First-principles data

r²SCAN+rVV10 gives the band of the torsion of OH bonded to Si (mixed with the bend of OH bonded to Hf and Si; one mode per cell) at the reacting site after the step O-H* + HfCl4 → O-HfCl3* + HCl on 4H-SiC(0001) with 1 ML of OH atop the surface Si atoms (simulation cell of 1.0 nm²) (remark: an idealized termination; the product may have lower forms) a portion of the band attributable to the stated motion of 59 %.

r²SCAN ΔSCF on r²SCAN+rVV10 geometries gives a C atom (in C4H12NSi; bonded to 3 H and N; one of 2 alike) of reacted SiMe3(NMe2) (split into C4H12NSi (on C) and CH3 (on C)) on symmetrically dimerized bare diamond(100)(2×1) surface (θ = 0.99 nm⁻²) (remark: not checked against measurements; other products may be lower) a ΔBE(C 1s) vs. C bonded to 3 H and 1 N in Me3SiNMe2(g) of -0.15 eV, an initial-state term of the carbon 1s core-level shift (CLS), taking carbon bonded to 3 H and N in an isolated (CH₃)₃SiN(CH₃)₂ molecule as zero of 1.33 eV and a final-state contribution to the C 1s core-level shift relative to C bonded to 3 H and N in gas-phase SiMe3(NMe2) of -1.48 eV.

rev-vdW-DF2 gives the reaction Ni(iPr-dad)2(g) + 24 N2O(g) → Ni(s) + 12 CO2(g) + 4 HCN(g) + 14 H2(g) + 24 N2(g) (iPr-dad: 1,4-diisopropyl-1,4-diazabutadiene) (remark: this method missed its lab check, putting depositions too far uphill) an electronic energy change of the reaction, ΔE of -43.96 eV, a reaction free energy ΔG(T = 200 °C, pi = 1 bar for each gas) of -67.63 eV, a reaction free energy ΔG(T = 300 °C, pi = 1 bar for each gas) of -71.70 eV and a reaction free energy ΔG(T = 400 °C, pi = 1 bar for each gas) of -75.84 eV.

r²SCAN on HSE06 geometries gives Ti substituting for Al paired with C substituting for N in wurtzite aluminum nitride (charge -1, spin 1/2, about Cs symmetry, nucleus: Ti with 1 C at 1.93 Å and 3 N at 2.02 to 2.10 Å, part of the defect and with the most spin) a Voronoi spin population of the atom of 0.823 electrons.